Simulation summary

zinc-blende magnesium selenide in F-43m, #216, ε_biax = +2.25% in the (111) plane
functional: GGA-PBEsol
volume: 26.8 Å³/atom

TiWRuC in P-6m2, #187
functional: GGA-PBEsol
elastic constant C33: 506.6 GPa
elastic constant C44: 66.85 GPa
Poisson's ratio (Hill average): 0.331
longitudinal speed of sound in a polycrystal: 6.025 km/s
transverse speed of sound in a polycrystal: 3.031 km/s
elastic Debye temperature: 437.0 K